Simulation summary

Within DFT (PBE), NaLi3Au2Bi2 in Pm is found to have a volume of 23.1 Å³ per atom. Within r²SCAN+rVV10, Tl₂CuBeCl₆ in P2₁/m, #11 is found to have a volume of 24.9 Å³ per atom. Mn₂ReTcO₆ in R3, #146 was studied in r²SCAN+U, where its highest magnetic moment on any atom equals 4.12 μB, its μ_0M_s equals 0.00 T and its ferromagnetic stabilization energy relative to the lowest competing magnetic order equals -22 meV per magnetic atom. KMn₄AsSe₃ in I4̄m2, #119 was studied in r2SCAN meta-GGA, where its magnetic moment per atom equals 0.00 μB/atom. Within r²SCAN+rVV10, Bi₂O₃ in Fd3̄m, #227 is found to have a magnetic moment per atom of 0.00 μB/atom. Sr₃Mn₂Ni₄P₆ in I4/mmm, #139 was studied in r2SCAN meta-GGA, where its computed VBM–CBM gap equals 0.00 eV. Within r2SCAN meta-GGA, Sr2TiTaO6 in I4/m is found to have a magnetic moment per atom of 0.00 μB/atom. Y₃Cu₇S₈ in P3m1, #156 was studied in DFT (PBE), where its volume equals 18.3 Å³ per atom. Within r2SCAN meta-GGA, TlGd₃O₆ in C2/m, #12 is found to have a highest magnetic moment on any atom of 6.85 μB, a μ_0M_s of 0.00 T and a ferromagnetic stabilization energy relative to the lowest competing magnetic order of -2.7 meV per magnetic atom. Li₂CaCr₂O₈ in P3̄, #147 was studied in r2SCAN meta-GGA, where its magnetic moment per atom equals 0.00 μB/atom. LuMnFeO₄ in P2/m, #10 was studied in r2SCAN meta-GGA, where its theoretical density equals 6.72 g/cm³, its formation energy ΔEcp relative to the most competing phases equals 33 meV/atom and its cohesive energy of the solid equals 5.91 eV per atom. Within r²SCAN+rVV10, CsNaMn2As2 in P4/nmm is found to have a highest magnetic moment on any atom of 3.98 μB, a μ_0M_s of 0.00 T, a magnitude of the spin polarization at the Fermi level of 0.0 % and a ferromagnetic stabilization energy relative to the lowest competing magnetic order of -356 meV per magnetic atom.